Calculated properties

We ran HSE06 hybrid DFT on C2Hf3N in P-3m1 and found that its formation energy is -1.4 eV per atom.
When Ti6HfAl in P-6m2 is calculated with r2SCAN meta-GGA, the formation energy is -0.1 eV per atom.
When Lu2Zr2Ag in I4/mmm is calculated with GGA-PBEsol, the formation energy is -0.1 eV per atom.
We ran HSE06 hybrid DFT on BeCd3S2Se2 in R3m and found that its formation energy is -0.5 eV per atom.
We ran r2SCAN meta-GGA on Au4BNi2Ti2 in I4/mmm and found that its formation energy is 0.0 eV per atom.
When AlBNP in Pmm2 is calculated with PET-MAD-S 1.6 (machine-learned potential) (remark: doubtful: it relaxed to a cell whose proportions differ from the given one's by over 8%), the formation energy is -0.4 eV per atom.
We ran DFT-LDA on Cu2Se3Si in Imm2 and found that its formation energy is -0.3 eV per atom.
We ran HSE06 hybrid DFT on BeMg2Se4Zn in I-42m and found that its formation energy is -1.1 eV per atom.
We ran r2SCAN meta-GGA on IrRuY in Imma and found that its formation energy is -0.6 eV per atom.
We ran r2SCAN meta-GGA on CaPtAs in P-6m2 and found that its formation energy is -1.1 eV per atom.
We ran GGA-PBEsol on Cd3MgO8Sn2 in R-3m and found that its formation energy is -1.5 eV per atom.
When Mo2PtTi in Ama2 is calculated with r2SCAN meta-GGA, the formation energy is -0.4 eV per atom.
When AlNb2Zr in P4/mmm is calculated with GGA-PBEsol, the formation energy is -0.1 eV per atom.
We ran WC on MoSnTi2 in Ama2 (remark: doubtful: it includes the strain energy of another functional's geometry) and found that its formation energy is -0.3 eV per atom.
When Au2CdSiSeTe3 in Cm is calculated with GGA-PBEsol, the formation energy is -0.1 eV per atom.
We ran SevenNet-l3i5 (machine-learned potential) on ZnZr3 in Pmmn and found that its formation energy is -0.1 eV per atom.
When P2Ti2YZr in I4mm is calculated with GGA-PBEsol, the formation energy is -1.2 eV per atom.
We ran HSE06 hybrid DFT on BaLaSi2Zn2 in P-3m1 and found that its formation energy is -0.6 eV per atom.
When AsBiSr3 in Pmmn is calculated with SevenNet-0 (machine-learned potential), the formation energy is -1.0 eV per atom.
We ran vdW-DF on CdCu2O4Si in C2/m and found that its formation energy is -1.4 eV per atom.
We ran r2SCAN+rVV10+SOC on BaCa2Pb3S6 in C2/m and found that its formation energy is -1.5 eV per atom.
We ran SevenNet-l3i5 (machine-learned potential) on Mo3PtRh2 in P3m1 and found that its formation energy is -0.1 eV per atom.
When As2In3Sb in P6_3mc is calculated with GGA-PBEsol, the formation energy is -0.1 eV per atom.
When Cd5HgSe6 in P3m1 is calculated with r2SCAN meta-GGA, the formation energy is -0.7 eV per atom.
When TiCoIrAl in Pmmm is calculated with r2SCAN meta-GGA, the formation energy is -0.8 eV per atom.
When Mo2Cu3Ag3 in Amm2 is calculated with r2SCAN meta-GGA, the formation energy is 0.6 eV per atom.
When 1T-TiSe2 in P-3m1 is calculated with DFT-LDA, the formation energy is -1.2 eV per atom.
In the lab, Ag3Sn (Pmmn) shows a formation enthalpy of -0.0435 eV/atom (298 K). We ran HSE06 hybrid DFT on epsilon-Ag3Sn in Pmmn and found that its formation energy is 0.0 eV per atom.
We ran PET-MAD-S 1.6 (machine-learned potential) on LaRu2SiAs in I4mm and found that its formation energy is -0.9 eV per atom.
We ran PET-MAD-S 1.6 (machine-learned potential) on Sc2Te in P6_3/mmc and found that its formation energy is -0.8 eV per atom.
We ran SG4 on LiTe2Y in P-3m1 and found that its formation energy is -1.3 eV per atom.
We ran r2SCAN meta-GGA on CsF6Pb2Rb in Pm and found that its formation energy is -2.7 eV per atom.